{"compound": "Ti2VC2", "space_group": "C2/m", "method": "DFT (r2SCAN)", "volume [Å³ per atom]": 11}
{"compound": "Rh2Al2Si", "space_group": "#164", "method": "DFT (r2SCAN)", "volume [Å³ per atom]": 15}
{"compound": "CuMnO(PO4)", "space_group": "#15", "method": "DFT (r2SCAN)", "density [g/cm³]": 4.32, "energy above competing phases [meV/atom]": 20, "cohesive energy [eV/atom]": 4.99}
{"compound": "WOCl2", "space_group": "P42/mnm", "experimental value": "WOCl2 (monoclinic): density = 5.92 g/cm³", "method": "r²SCAN+U", "density [g/cm³]": 5.18}